Simulation summary

the gas-phase dissociative electron attachment e⁻ + Co(tBu-dad) → Co⁻ + tBu-dad (tBu-dad: 1,4-di-tert-butyl-1,4-diazabutadiene) was studied in ωB97M-V//ωB97X-D3(BJ) (remark: not checked against measurements; a ground state's spin is unsure), where its 0 K thermochemical threshold energy equals 1.10 eV.
the gas-phase ion-pair formation e⁻ + MoCpH2 → MoCpH⁺ + H⁻ + e⁻ was studied in PBE0-D3(BJ)//ωB97X-D3(BJ) (remark: not checked against measurements), where its 0 K thermochemical threshold energy equals 8.40 eV.